Computed values

- Mg2Rh6C (space group Fm-3m), Ge substituting for C, 1 in 4: AM05 density of electronic states g(E) within roughly 0.4 eV on either side of the Fermi level 0.880 states/eV per atom
- MoVSe₂Te₂ (space group Pm, no. 6), two-dimensional (2D) nanosheet, 3 layers thick: r²SCAN (remark: doubtful) workfunction 5.64 eV
- V₂AuS₄ (space group Imm2, no. 44): LDA calculated VBM–CBM gap 0.00 eV
- L10 CoPt, cobalt-site tantalum (TaCo), on 1 of 16 sublattice sites: PBEsol density of electronic states g(E) within roughly 0.4 eV on either side of the Fermi level 1.135 states/eV per atom, spin polarization around the Fermi energy -57.02 %, total magnetic moment per cell 32.25 Bohr magnetons, max. atomic spin moment m_s 1.903 Bohr magnetons